First-principles data

Rh4Sn3Zr (I4/mmm, No. 139)
functional: r2SCAN
nearest neighbours (Rh–Sn): 2.80 Å
nearest neighbours (Zr–Rh): 2.81 Å

Fr2P3 (Fmmm, No. 69)
functional: r2SCAN+rVV10
electron density of states mass: 0.62 m_e
effective density of conduction states at 300 K: 1.2e+19 per cm³
distance to the next conduction band: 0.52 eV
hole mass: 0.94 m_e
hole density of states mass: 1.2 m_e
effective density of valence states at 300 K: 3.2e+19 per cm³

Au4LaSc (P4/mmm, No. 123)
functional: r2SCAN
interband ε2 (0.5 eV): 54
interband ε2 (0.75 eV): 23
interband ε2 (1 eV): 22
interband ε2 (1.25 eV): 26
interband ε2 (1.5 eV): 28
interband ε2 (2 eV): 12

F8Hg2KY (Pmmm, No. 47)
functional: r2SCAN
mean Bader basin volume (K): 16.7 Å³
mean Bader basin volume (Y): 12.1 Å³
mean Bader basin volume (Hg): 18.0 Å³
mean Bader basin volume (F): 13.9 Å³

GeMoPt2Si2 (Pmc2_1, No. 26)
functional: r2SCAN
electrons per atom (filled shells, Ge 4p): 2.7
band centre from the Fermi level (filled shells, Ge 4p): -4.54 eV
electrons per atom (filled shells, Si 3p): 2.6
band centre from the Fermi level (filled shells, Si 3p): -4.59 eV

Ir6TaZr (P4/mmm, No. 123)
functional: r2SCAN
volume: 15.1 Å³ per atom

(SCl3)(AsF6) (P212121)
functional: r2SCAN+SOC
valence spin splitting: 1 meV
conduction spin splitting: 0.00 meV

AuSi2Sr (P2_1/m, No. 11)
functional: r2SCAN
resistivity times mean free path along worst axis: 136 ×10⁻¹⁶ Ω m²

BaInSn3 (Cmcm, No. 63)
functional: r2SCAN
states at the Fermi level: 0.38 per eV per atom

Cu2O8Pd3 (C2/m, No. 12)
functional: r2SCAN
energy above hull: 45 meV/atom
cohesive energy: 3.81 eV/atom
density: 6.65 g/cm³

GeP2S6 (R3, No. 146)
functional: HSE06
calculated least direct gap: 1.98 eV
calculated band gap with spin-orbit coupling: 1.79 eV

Ag3Bi4O12 (Im-3)
functional: r2SCAN
volume: 14.6 Å³ per atom